First-principles data

formula; space group; method; result
CdZn₂BeTe₄; #115; r2SCAN with spin-orbit coupling; "r²SCAN valence-band split-off gap Δ_so 0.828 eV; r2SCAN spin splitting at the valence band maximum 0.000 meV; linear spin-splitting coefficient at the valence band maximum (r2SCAN) 0.07 eV Å; Rashba-like share of the spin pattern at the top of the valence band (r2SCAN meta-GGA) 0.00 %; CBM spin splitting (r2SCAN) 0.000 meV"
In₃As₂P; #156; r2SCAN with spin-orbit coupling; "r²SCAN valence-band split-off gap Δ_so 0.278 eV; r2SCAN spin splitting at the valence band maximum 0.000 meV; linear spin-splitting coefficient at the valence band maximum (r2SCAN) 0.02 eV Å; Rashba-like share of the spin pattern at the top of the valence band (r2SCAN meta-GGA) 0.00 %; CBM spin splitting (r2SCAN) 0.000 meV"
ordered Hg₀.₅Cd₀.₅SiAs₂; #82; r2SCAN with spin-orbit coupling; "r²SCAN valence-band split-off gap Δ_so 0.312 eV; r2SCAN spin splitting at the valence band maximum 7 meV; linear spin-splitting coefficient at the valence band maximum (r2SCAN) 0.33 eV Å; Rashba-like share of the spin pattern at the top of the valence band (r2SCAN meta-GGA) 0.00 %; single-axis spin fraction at the valence band edge in r²SCAN 50 %"
Al2BiP; I-42d; r2SCAN with spin-orbit coupling; "r²SCAN valence-band split-off gap Δ_so 1.181 eV; r2SCAN spin splitting at the valence band maximum 5 meV; linear spin-splitting coefficient at the valence band maximum (r2SCAN) 0.21 eV Å; Rashba-like share of the spin pattern at the top of the valence band (r2SCAN meta-GGA) 0.00 %; single-axis spin fraction at the valence band edge in r²SCAN 50 %"